Computed values

* Rh-on-Rh(111) thermal ALD (Rh(EtCp)(CO)2 → O₃ → H₂), doses: 10 Pa for 2 s then 100 Pa for 10 s then 100 Pa for 10 s, with 5 s purges: a mean-field microkinetic model on RPBE//rev-vdW-DF2 (worse than guessing on published processes) (remark: this model missed its lab check; depends on steps whose barriers are unknown; the model has no sink for the precursor's carbon, so any that stays limits growth; no sign that the precursor is stable; near this end, growth that counts as self-limited may still rise with the dose) upper temperature limit of the ALD window (scanned from 50 to 400 °C) 125 °C
* three-step thermal ALD of Ir on the Ir(111) surface with sequential IrH(CO)₄, O₂ and CH₃OH exposures, doses: 10 Pa for 2 s then 100 Pa for 10 s then 100 Pa for 10 s, with 5 s purges: a mean-field microkinetic model on optB88-vdW//rev-vdW-DF2 (worse than guessing on published processes) (remark: this model missed its lab check; the model has no sink for the precursor's carbon, so any that stays limits growth; no sign that the precursor is stable) upper temperature limit of the ALD window (scanned from 50 to 400 °C) 50 °C